Computed values

When FePd<sub>2</sub>PtNi<sub>4</sub> (Pmmm, no. 47) is calculated with PBEsol+DMFT, the highest long-lived on-site d-electron moment in the paramagnetic (PM) phase is 2.794 μB and the largest equal-time local magnetic moment of any d shell is 2.942 μB.